DFT results

Compound & Symmetry & Theory & Remark & Mixing energy relative to Ti$_2$N$_2$O and Zr$_2$N$_2$O in the C2/m structure [meV/atom] \\
\hline
ZrTi$_3$N$_4$O$_2$ & Cm, no. 8 & MS-B86bl & doubtful: it includes the strain energy of another functional's geometry & -2.533 \\